Calculated properties

## monoclinic HfO2 in P21/c, Ti on Hf's site next to interstitial Li, charge 0, spin 1/2, about C1 symmetry, nucleus: O with 1 Li at 2.07 Å, 3 Hf at 2.17 to 2.25 Å and 1 Ti at 2.24 Å, 2.24 Å from the atom with the most spin
r2SCAN on HSE06 geometries results
remark: in a test radical the isotropic part was over 25% off the all-electron value
isotropic ¹⁷O hyperfine coupling a: -0.42 MHz
axial ¹⁷O hyperfine coupling b (A∥ = a + 2b): -1.99 MHz